LAK on r2SCAN geometries run on amorphous In-Ga-Zn oxide (In:Ga:Zn = 2:1:1), In atom (neighbours O at 2.08, 2.08, 2.18, 2.18 and 2.55 Å; nearest metal Zn at 3.18 Å; 4.01 Å from the defect) at an O vacancy (charge +1; the missing O was bonded to 3 In and 1 Ga; nearest metals In at 1.9 Å, In at 2.0 Å, Ga at 2.4 Å, In at 2.8 Å and Zn at 3.3 Å) (remark: a learned potential made the glass; it may ionize in a larger cell; this form is never the stable one in HSE06) finished: spin-up minus spin-down s-electron count in the atomic PAW sphere = 0.003 electrons, np↑ − np↓ within the atomic PAW sphere = 0.001 electrons, spin-up minus spin-down d occupation in the atom's PAW sphere = 0.000 electrons
LAK on r2SCAN geometries run on low-density amorphous structure of InGaZnO4 at 5.53 grams per cubic centimetre, Zn atom (neighbours O at 1.93, 1.96, 1.99 and 2.11 Å; H at 1.72 Å; nearest metal Ga at 2.67 Å; 1.72 Å from the defect) at interstitial H (charge 0; as H on metal; nearest metals Zn at 1.7 Å, Zn at 1.7 Å, Ga at 3.0 Å, Zn at 3.3 Å and In at 3.4 Å) (remark: a learned potential made the glass; the structure isn't a minimum in HSE06; this form is never the stable one in HSE06) finished: spin-up minus spin-down s-electron count in the atomic PAW sphere = -0.010 electrons, np↑ − np↓ within the atomic PAW sphere = 0.000 electrons, spin-up minus spin-down d occupation in the atom's PAW sphere = 0.085 electrons
LAK on r2SCAN geometries run on In-Ga-Zn oxide (amorphous, 2:1:2 metal atomic ratio), In atom (neighbours O at 2.10, 2.10, 2.11, 2.17 and 2.32 Å; nearest metal Zn at 3.08 Å; 5.3 Å from the defect) at an O vacancy (charge +1; the missing O was bonded to 3 In; nearest metals In at 2.1 Å, In at 2.2 Å, In at 2.6 Å, In at 3.3 Å and Zn at 3.5 Å) (remark: a learned potential made the glass; this form is never the stable one in HSE06) finished: spin-up minus spin-down s-electron count in the atomic PAW sphere = 0.002 electrons, np↑ − np↓ within the atomic PAW sphere = 0.000 electrons, spin-up minus spin-down d occupation in the atom's PAW sphere = 0.000 electrons
r2SCAN run on amorphous In-Zn mixed oxide with a molar In-to-Zn ratio of 1:3, In atom (neighbours O at 2.11, 2.15, 2.16, 2.16 and 2.26 Å; nearest metal Zn at 3.06 Å; 4.22 Å from the defect) at interstitial H (charge 0; as H on metal; nearest metals Zn at 1.8 Å, Zn at 1.8 Å, Zn at 2.4 Å, Zn at 3.0 Å and Zn at 3.1 Å) (remark: a learned potential made the glass; the structure isn't a minimum in HSE06; this form is never the stable one in HSE06) finished: spin-up minus spin-down s-electron count in the atomic PAW sphere = -0.002 electrons, np↑ − np↓ within the atomic PAW sphere = 0.000 electrons, spin-up minus spin-down d occupation in the atom's PAW sphere = 0.001 electrons
r2SCAN run on In-Ga-Zn oxide (amorphous, 2:3:1 metal atomic ratio), O atom (neighbours Ga at 1.90 Å (which has 5 O), Ga at 1.94 Å (5 O), Ga at 1.98 Å (5 O), Zn at 2.15 Å (5 O); 2.46 Å from the defect) at interstitial H (charge 0; as H on metal; nearest metals Zn at 1.8 Å, Ga at 2.6 Å, Ga at 2.7 Å, Ga at 2.9 Å and Zn at 3.1 Å) (remark: a learned potential made the glass; this form is never the stable one in HSE06) finished: spin-up minus spin-down s-electron count in the atomic PAW sphere = 0.005 electrons, np↑ − np↓ within the atomic PAW sphere = 0.073 electrons
HSE06 on r2SCAN geometries run on amorphous In-Ga-Zn oxide (In:Ga:Zn = 1:3:6), In atom (neighbours O at 2.09, 2.09, 2.13, 2.23 and 2.40 Å; nearest metal Zn at 3.02 Å; 5.68 Å from the defect) at an O vacancy (charge +1; the missing O was bonded to 1 Ga and 2 Zn; nearest metals Zn at 1.8 Å, Ga at 1.8 Å, Ga at 2.8 Å, Zn at 2.9 Å and Zn at 3.4 Å) (remark: a learned potential made the glass; it may ionize in a larger cell; this form is never the stable one in HSE06) finished: spin-up minus spin-down s-electron count in the atomic PAW sphere = 0.002 electrons, np↑ − np↓ within the atomic PAW sphere = 0.000 electrons, spin-up minus spin-down d occupation in the atom's PAW sphere = 0.000 electrons
HSE06 on r2SCAN geometries run on amorphous In-Ga-Zn oxide (In:Ga:Zn = 5:1:6), Ga atom (neighbours O at 1.84, 1.85, 1.86 and 1.87 Å; nearest metal Zn at 2.96 Å; 4.48 Å from the defect) at an O vacancy holding two H (charge +1; as one H on metal and a hydroxyl; the missing O was bonded to 2 In and 1 Ga; nearest metals Ga at 1.9 Å, In at 2.4 Å, In at 2.5 Å, Zn at 3.2 Å and Zn at 3.7 Å) (remark: a learned potential made the glass; this form is never the stable one in HSE06) finished: spin-up minus spin-down s-electron count in the atomic PAW sphere = 0.004 electrons, np↑ − np↓ within the atomic PAW sphere = 0.004 electrons, spin-up minus spin-down d occupation in the atom's PAW sphere = 0.001 electrons
LAK on r2SCAN geometries run on amorphous In-Zn mixed oxide with a molar In-to-Zn ratio of 1:1, O atom (neighbours Zn at 1.97 Å (which has 4 O), Zn at 1.99 Å (5 O), In at 2.21 Å (6 O), In at 2.29 Å (6 O); 2.65 Å from the defect) at interstitial H (charge 0; as H on metal; nearest metals Zn at 1.8 Å, Zn at 1.8 Å, Zn at 2.9 Å, Zn at 3.1 Å and In at 3.6 Å) (remark: a learned potential made the glass; this form is never the stable one in HSE06) finished: spin-up minus spin-down s-electron count in the atomic PAW sphere = 0.003 electrons, np↑ − np↓ within the atomic PAW sphere = 0.071 electrons
HSE06 on r2SCAN geometries run on In-Ga-Zn oxide (amorphous, 1:3:2 metal atomic ratio), Zn atom (neighbours O at 1.93, 2.03, 2.03 and 2.05 Å; nearest metal Ga at 2.73 Å; 4.69 Å from the defect) at an O vacancy (charge +1; the missing O was bonded to 1 In, 1 Ga and 2 Zn; nearest metals Ga at 1.6 Å, Zn at 1.8 Å, In at 2.6 Å, Zn at 2.8 Å and Ga at 3.4 Å) (remark: a learned potential made the glass; this form is never the stable one in HSE06) finished: spin-up minus spin-down s-electron count in the atomic PAW sphere = 0.003 electrons, np↑ − np↓ within the atomic PAW sphere = 0.003 electrons, spin-up minus spin-down d occupation in the atom's PAW sphere = 0.002 electrons
HSE06 on r2SCAN geometries run on In-Ga-Zn oxide (amorphous, 1:1:4 metal atomic ratio), Zn atom (neighbours O at 1.95, 1.96, 1.97 and 2.01 Å; H at 1.77 Å; nearest metal Zn at 2.92 Å; 1.77 Å from the defect) at interstitial H (charge 0; as H on metal; nearest metals Zn at 1.8 Å, Zn at 2.0 Å, In at 2.4 Å, Zn at 2.6 Å and In at 3.0 Å) (remark: a learned potential made the glass; the structure isn't a minimum in HSE06; this form is never the stable one in HSE06) finished: spin-up minus spin-down s-electron count in the atomic PAW sphere = -0.014 electrons, np↑ − np↓ within the atomic PAW sphere = -0.010 electrons, spin-up minus spin-down d occupation in the atom's PAW sphere = 0.075 electrons
LAK on r2SCAN geometries run on amorphous In-Zn oxide (In:Zn = 5:1), In atom (neighbours O at 2.04, 2.10, 2.17, 2.25, 2.25 and 2.34 Å; nearest metal Zn at 2.98 Å; 3.95 Å from the defect) at an O vacancy holding two H (charge +1; as two H on metals; the missing O was bonded to 4 In and 1 Zn; nearest metals Zn at 1.9 Å, In at 2.4 Å, In at 2.6 Å, In at 2.8 Å and In at 2.8 Å) (remark: a learned potential made the glass; the structure isn't a minimum in HSE06; this form is never the stable one in HSE06) finished: spin-up minus spin-down s-electron count in the atomic PAW sphere = -0.001 electrons, np↑ − np↓ within the atomic PAW sphere = -0.001 electrons, spin-up minus spin-down d occupation in the atom's PAW sphere = 0.000 electrons
LAK on r2SCAN geometries run on In-Ga-Zn oxide (amorphous, 3:1:2 metal atomic ratio), In atom (neighbours O at 2.09, 2.10, 2.13, 2.14 and 2.15 Å; nearest metal Ga at 3.30 Å; 5.22 Å from the defect) at an O vacancy (charge +1; the missing O was bonded to 1 In, 1 Ga and 2 Zn; nearest metals Zn at 2.1 Å, Zn at 2.1 Å, In at 2.5 Å, Ga at 2.9 Å and Ga at 3.2 Å) (remark: a learned potential made the glass; it may ionize in a larger cell; this form is never the stable one in HSE06) finished: spin-up minus spin-down s-electron count in the atomic PAW sphere = 0.006 electrons, np↑ − np↓ within the atomic PAW sphere = 0.001 electrons, spin-up minus spin-down d occupation in the atom's PAW sphere = 0.001 electrons
HSE06 on r2SCAN geometries run on amorphous Ga-Zn oxide (Ga:Zn = 5:1), O atom (neighbours Ga at 1.86 Å (which has 4 O), Ga at 1.95 Å (4 O), Ga at 2.02 Å (4 O); 2.91 Å from the defect) at an O vacancy (charge +1; the missing O was bonded to 2 Ga and 1 Zn; nearest metals Ga at 1.8 Å, Ga at 2.1 Å, Zn at 2.4 Å, Ga at 2.8 Å and Ga at 3.2 Å) (remark: a learned potential made the glass; this form is never the stable one in HSE06) finished: spin-up minus spin-down s-electron count in the atomic PAW sphere = 0.016 electrons, np↑ − np↓ within the atomic PAW sphere = 0.038 electrons
LAK on r2SCAN geometries run on amorphous In-Ga-Zn oxide (In:Ga:Zn = 4:2:3), Zn atom (neighbours O at 1.97, 1.98, 2.13 and 2.27 Å; nearest metal In at 3.04 Å; 2.03 Å from the defect) at an O vacancy (charge +1; the missing O was bonded to 3 In and 1 Zn; nearest metals Zn at 2.0 Å, In at 2.1 Å, In at 2.5 Å, In at 3.0 Å and Zn at 3.6 Å) (remark: a learned potential made the glass; it may ionize in a larger cell; this form is never the stable one in HSE06) finished: spin-up minus spin-down s-electron count in the atomic PAW sphere = 0.024 electrons, np↑ − np↓ within the atomic PAW sphere = 0.014 electrons, spin-up minus spin-down d occupation in the atom's PAW sphere = 0.003 electrons
HSE06 on r2SCAN geometries run on In-Ga-Zn oxide (amorphous, 4:1:1 metal atomic ratio), In atom (neighbours O at 2.17, 2.19, 2.19, 2.27, 2.29 and 2.33 Å; nearest metal Zn at 2.89 Å; 4.27 Å from the defect) at an O vacancy (charge +1; the missing O was bonded to 3 In; nearest metals In at 1.8 Å, In at 2.3 Å, In at 2.7 Å, In at 3.8 Å and In at 3.9 Å) (remark: a learned potential made the glass; it may ionize in a larger cell; this form is never the stable one in HSE06) finished: spin-up minus spin-down s-electron count in the atomic PAW sphere = 0.009 electrons, np↑ − np↓ within the atomic PAW sphere = 0.001 electrons, spin-up minus spin-down d occupation in the atom's PAW sphere = 0.000 electrons
HSE06 on r2SCAN geometries run on In-Ga-Zn oxide (amorphous, 1:1:2 metal atomic ratio), O atom (neighbours Zn at 1.95 Å (which has 4 O), Zn at 1.99 Å (4 O), In at 2.18 Å (5 O), In at 2.40 Å (5 O); 2.5 Å from the defect) at interstitial H (charge 0; as H on metal; nearest metals Zn at 1.7 Å, Zn at 1.7 Å, Ga at 2.7 Å, Zn at 3.1 Å and In at 3.2 Å) (remark: a learned potential made the glass; the structure isn't a minimum in HSE06; this form is never the stable one in HSE06) finished: spin-up minus spin-down s-electron count in the atomic PAW sphere = 0.003 electrons, np↑ − np↓ within the atomic PAW sphere = 0.093 electrons
HSE06 on r2SCAN geometries run on amorphous In-Ga mixed oxide with a molar In-to-Ga ratio of 2:1, O atom (neighbours Ga at 1.84 Å (which has 4 O), In at 2.20 Å (5 O), In at 2.54 Å (6 O), In at 2.59 Å (5 O); 2.28 Å from the defect) at an O vacancy (charge +1; the missing O was bonded to 3 In and 1 Ga; nearest metals In at 1.9 Å, In at 2.1 Å, Ga at 2.2 Å, In at 2.7 Å and Ga at 3.3 Å) (remark: a learned potential made the glass; this form is never the stable one in HSE06) finished: spin-up minus spin-down s-electron count in the atomic PAW sphere = 0.005 electrons, np↑ − np↓ within the atomic PAW sphere = 0.050 electrons
LAK on r2SCAN geometries run on amorphous Ga-Zn oxide (Ga:Zn = 1:2), O atom (neighbours Ga at 1.79 Å (which has 3 O), Zn at 1.94 Å (4 O), Zn at 1.96 Å (4 O); 3.13 Å from the defect) at an O vacancy (charge +1; the missing O was bonded to 1 Ga and 2 Zn; nearest metals Ga at 1.9 Å, Zn at 2.2 Å, Zn at 2.3 Å, Zn at 3.3 Å and Zn at 3.4 Å) (remark: a learned potential made the glass; this form is never the stable one in HSE06) finished: spin-up minus spin-down s-electron count in the atomic PAW sphere = 0.005 electrons, np↑ − np↓ within the atomic PAW sphere = 0.050 electrons
HSE06 on r2SCAN geometries run on amorphous In-Ga-Zn oxide (In:Ga:Zn = 3:1:1), O atom (neighbours Ga at 1.88 Å (which has 4 O), In at 2.15 Å (3 O), In at 2.24 Å (5 O), In at 2.52 Å (6 O); 3.09 Å from the defect) at an O vacancy (charge +1; the missing O was bonded to 2 In and 1 Zn; nearest metals In at 1.5 Å, In at 2.5 Å, Zn at 2.7 Å, Ga at 3.2 Å and In at 3.5 Å) (remark: a learned potential made the glass; this form is never the stable one in HSE06) finished: spin-up minus spin-down s-electron count in the atomic PAW sphere = 0.006 electrons, np↑ − np↓ within the atomic PAW sphere = 0.057 electrons
LAK on r2SCAN geometries run on In-Ga-Zn oxide (amorphous, 1:4:1 metal atomic ratio), Ga atom (neighbours O at 1.81, 1.88, 1.90 and 1.95 Å; nearest metal Ga at 2.75 Å; 2.08 Å from the defect) at an O vacancy (charge +1; the missing O was bonded to 3 Ga; nearest metals Ga at 1.7 Å, Ga at 2.0 Å, Ga at 2.1 Å, Ga at 2.8 Å and Ga at 3.4 Å) (remark: a learned potential made the glass; this form is never the stable one in HSE06) finished: spin-up minus spin-down s-electron count in the atomic PAW sphere = 0.003 electrons, np↑ − np↓ within the atomic PAW sphere = 0.002 electrons, spin-up minus spin-down d occupation in the atom's PAW sphere = 0.005 electrons
HSE06 on r2SCAN geometries run on amorphous Ga-Zn mixed oxide with a molar Ga-to-Zn ratio of 1:5, Zn atom (neighbours O at 1.89, 1.96, 2.06 and 2.15 Å; nearest metal Zn at 2.69 Å; 4.09 Å from the defect) at interstitial H (charge 0; as H on metal; nearest metals Zn at 1.6 Å, Zn at 1.7 Å, Zn at 2.6 Å, Zn at 2.7 Å and Ga at 3.3 Å) (remark: a learned potential made the glass; the structure isn't a minimum in HSE06; this form is never the stable one in HSE06) finished: spin-up minus spin-down s-electron count in the atomic PAW sphere = -0.002 electrons, np↑ − np↓ within the atomic PAW sphere = -0.001 electrons, spin-up minus spin-down d occupation in the atom's PAW sphere = 0.008 electrons
LAK on r2SCAN geometries run on amorphous In-Zn mixed oxide with a molar In-to-Zn ratio of 1:2, Zn atom (neighbours O at 1.91, 1.95, 1.99 and 2.02 Å; nearest metal Zn at 2.91 Å; 2.35 Å from the defect) at interstitial H (charge 0; as H on metal; nearest metals Zn at 1.7 Å, In at 2.2 Å, Zn at 2.3 Å, Zn at 2.7 Å and In at 3.2 Å) (remark: a learned potential made the glass; the structure isn't a minimum in HSE06; this form is never the stable one in HSE06) finished: spin-up minus spin-down s-electron count in the atomic PAW sphere = -0.002 electrons, np↑ − np↓ within the atomic PAW sphere = -0.003 electrons, spin-up minus spin-down d occupation in the atom's PAW sphere = 0.014 electrons
HSE06 on r2SCAN geometries run on amorphous In-Ga oxide (In:Ga = 1:2), O atom (neighbours Ga at 1.89 Å (which has 5 O), In at 2.07 Å (5 O), In at 2.19 Å (5 O); 2.36 Å from the defect) at an O vacancy (charge +1; the missing O was bonded to 1 In and 2 Ga; nearest metals Ga at 1.8 Å, Ga at 1.9 Å, In at 2.0 Å, Ga at 3.0 Å and Ga at 3.3 Å) (remark: a learned potential made the glass; this form is never the stable one in HSE06) finished: spin-up minus spin-down s-electron count in the atomic PAW sphere = 0.010 electrons, np↑ − np↓ within the atomic PAW sphere = 0.054 electrons
LAK on r2SCAN geometries run on amorphous In-Zn mixed oxide with a molar In-to-Zn ratio of 1:5, H atom (neighbours Zn at 1.71 Å (which has 3 O), Zn at 1.72 Å (4 O); nearest O at 2.35 and 2.70 Å) at an O vacancy holding two H (charge +1; as two H on metals; the missing O was bonded to 4 Zn; nearest metals Zn at 1.8 Å, Zn at 1.9 Å, Zn at 2.3 Å, Zn at 2.4 Å and Zn at 3.1 Å) (remark: a learned potential made the glass; the structure isn't a minimum in HSE06; this form is never the stable one in HSE06) finished: spin-up minus spin-down s-electron count in the atomic PAW sphere = 0.117 electrons
LAK on r2SCAN geometries run on amorphous Ga-Zn oxide (Ga:Zn = 2:1), Ga atom (neighbours O at 1.84, 1.87 and 1.88 Å; nearest metal Zn at 2.80 Å; 2.07 Å from the defect) with the most spin in its sphere at an O vacancy (charge +1; the missing O was bonded to 2 Ga and 1 Zn; nearest metals Zn at 1.9 Å, Ga at 2.1 Å, Ga at 2.3 Å, Ga at 3.5 Å and Zn at 3.8 Å) (remark: a learned potential made the glass; this form is never the stable one in HSE06) finished: spin-up minus spin-down s-electron count in the atomic PAW sphere = 0.080 electrons, np↑ − np↓ within the atomic PAW sphere = 0.099 electrons, spin-up minus spin-down d occupation in the atom's PAW sphere = 0.008 electrons
HSE06 on r2SCAN geometries run on amorphous Ga-Zn mixed oxide with a molar Ga-to-Zn ratio of 1:1, O atom (neighbours Ga at 1.81 Å (which has 4 O), Zn at 1.99 Å (4 O), Zn at 2.01 Å (3 O); 2.86 Å from the defect) at an O vacancy holding one H (charge 0; as H on metal; the missing O was bonded to 1 Ga and 3 Zn; nearest metals Ga at 1.9 Å, Zn at 2.4 Å, Zn at 2.6 Å, Ga at 2.8 Å and Zn at 2.9 Å) (remark: a learned potential made the glass; this form is never the stable one in HSE06) finished: spin-up minus spin-down s-electron count in the atomic PAW sphere = 0.005 electrons, np↑ − np↓ within the atomic PAW sphere = 0.064 electrons